Simulation summary

crystal, symmetry, system, method, remark, result
ZnAuHf4N2, No. 187, "(11-20) facet, film thickness 4.8 Å", GGA-PBEsol, -, density of electronic states g(E) within roughly 0.2 eV on either side of the Fermi level 0.664 states/eV per atom
TiNb5, Cmmm, "(100) surface, 9.2 Å film", HSE, -, density of electronic states g(E) within roughly 0.2 eV on either side of the Fermi level 1.038 states/eV per atom
NiPt3Ta, No. 15, -, r2SCAN+rVV10, -, density of electronic states g(E) within roughly 0.2 eV on either side of the Fermi level 0.828 states/eV per atom
AuCu2In4, -, "(100) film, about 11 Å thick (on the ordered crystal's own axes)", LDA, doubtful, density of electronic states g(E) within roughly 0.2 eV on either side of the Fermi level 0.435 states/eV per atom
orthorhombic Cu2GeSe3, Imm2, -, r²SCAN, -, density of electronic states g(E) within roughly 0.2 eV on either side of the Fermi level 0.128 states/eV per atom
Rh5Ta4, No. 139, "(100) facet, film thickness 4.2 Å", HSE, -, density of electronic states g(E) within roughly 0.2 eV on either side of the Fermi level 0.332 states/eV per atom
GaCo3Mg2, -, "thin (10-10)-oriented layer, roughly 8 angstroms thick, using the ordered phase's crystallographic axes, outermost cobalt atoms replaced by ruthenium", HSE, -, density of electronic states g(E) within roughly 0.2 eV on either side of the Fermi level 0.259 states/eV per atom; DOS spin polarization near E_F 34.09 %; highest spin magnetic moment among all atomic sites 1.983 Bohr magnetons
Zn5Pd4Hf, No. 123, "(101) facet, film thickness 12.1 Å", N12, -, density of electronic states g(E) within roughly 0.2 eV on either side of the Fermi level 0.441 states/eV per atom
Ir5MoTi4, No. 123, -, GGA-PBEsol, -, density of electronic states g(E) within roughly 0.2 eV on either side of the Fermi level 0.950 states/eV per atom; G_VRH 95.07 GPa; VRH Young's modulus 254.7 GPa; elastic stiffness constant C11 433.4 GPa; elastic stiffness constant C12 147.7 GPa; elastic stiffness constant C13 208.6 GPa
TiZrN, No. 12, "(010) facet, film thickness 4.7 Å", GGA-PBEsol, -, density of electronic states g(E) within roughly 0.2 eV on either side of the Fermi level 0.736 states/eV per atom
SnNbZr, No. 139, -, r2SCAN+D3(BJ)-ATM, -, density of electronic states g(E) within roughly 0.2 eV on either side of the Fermi level 0.518 states/eV per atom
Ti3Ga, Pm-3m, "(111) surface, 11.5 Å film", r2SCAN+SOC, -, density of electronic states g(E) within roughly 0.2 eV on either side of the Fermi level 1.308 states/eV per atom
CrTi2HfC4, No. 12, "(010) facet, film thickness 4.6 Å", GGA-PBEsol, -, density of electronic states g(E) within roughly 0.2 eV on either side of the Fermi level 0.436 states/eV per atom; highest spin magnetic moment among all atomic sites 0.000 Bohr magnetons
AgY2Mg, No. 123, -, r²SCAN, -, density of electronic states g(E) within roughly 0.2 eV on either side of the Fermi level 0.916 states/eV per atom; avg. Fermi velocity v_F 3.333 10⁵ m/s
In2Au4Sb, No. 166, "(11-20) facet, film thickness 7.2 Å", r²SCAN, -, density of electronic states g(E) within roughly 0.2 eV on either side of the Fermi level 0.319 states/eV per atom
C49 zirconium disilicide, -, "(100) facet, film thickness 7.3 Å", GGA-PBEsol, -, density of electronic states g(E) within roughly 0.2 eV on either side of the Fermi level 0.723 states/eV per atom
CuNi2Sb, -, "thin (110)-oriented layer, about 10 Å thick, with gold in place of the outermost copper", MS-PBEl, -, density of electronic states g(E) within roughly 0.2 eV on either side of the Fermi level 0.576 states/eV per atom
Hf2TiGe2, P4/mbm, -, HISS, -, density of electronic states g(E) within roughly 0.2 eV on either side of the Fermi level 0.506 states/eV per atom
RhIrW2, No. 139, "(100) facet, film thickness 7.7 Å", r²SCAN, -, density of electronic states g(E) within roughly 0.2 eV on either side of the Fermi level 0.914 states/eV per atom
VHf2TaC4, R-3m, "(11-20) surface, 6.3 Å film", r2SCAN+SOC, -, density of electronic states g(E) within roughly 0.2 eV on either side of the Fermi level 0.359 states/eV per atom
Al2Ni3PdHf2, No. 156, -, LDA, -, density of electronic states g(E) within roughly 0.2 eV on either side of the Fermi level 0.612 states/eV per atom
V5Cu, Cmmm, -, HISS, -, density of electronic states g(E) within roughly 0.2 eV on either side of the Fermi level 0.753 states/eV per atom
AlAuMgCa, No. 12, "(001) facet, film thickness 22.7 Å", GGA-PBEsol, doubtful, density of electronic states g(E) within roughly 0.2 eV on either side of the Fermi level 0.509 states/eV per atom
Ti5TaIn4, P4/mmm, "(101) surface, 11.7 Å film", r²SCAN, -, density of electronic states g(E) within roughly 0.2 eV on either side of the Fermi level 1.024 states/eV per atom
W4Ta2Ti, No. 12, "(001) facet, film thickness 21.3 Å", optPBE-vdW, -, density of electronic states g(E) within roughly 0.2 eV on either side of the Fermi level 0.774 states/eV per atom
RhMgSi2, No. 63, "(010) facet, film thickness 4.5 Å", HSE12s, -, density of electronic states g(E) within roughly 0.2 eV on either side of the Fermi level 0.644 states/eV per atom
Cu5Ag4, -, "thin (001)-oriented layer, parent-cubic {531} orientation, thickness of about 12 Å, with replacement of the outermost silver by rhodium", optB88-vdW, -, density of electronic states g(E) within roughly 0.2 eV on either side of the Fermi level 0.477 states/eV per atom
NbCrN, P4/nmm, "(110) surface, 4.2 Å film", optB88-vdW, -, density of electronic states g(E) within roughly 0.2 eV on either side of the Fermi level 0.660 states/eV per atom
vanadium(II) sulfide, No. 187, -, r²SCAN, -, density of electronic states g(E) within roughly 0.2 eV on either side of the Fermi level 0.734 states/eV per atom; avg. Fermi velocity v_F 3.540 10⁵ m/s
Pt8Sb, No. 139, -, SCAN+rVV10, -, density of electronic states g(E) within roughly 0.2 eV on either side of the Fermi level 0.985 states/eV per atom
BaGa4, I4/mmm, -, r²SCAN, -, density of electronic states g(E) within roughly 0.2 eV on either side of the Fermi level 0.241 states/eV per atom
RuWV, No. 129, "(100) facet, film thickness 4.5 Å", MGGAC, doubtful, density of electronic states g(E) within roughly 0.2 eV on either side of the Fermi level 0.718 states/eV per atom; DOS spin polarization near E_F 13.89 %; highest spin magnetic moment among all atomic sites 1.638 Bohr magnetons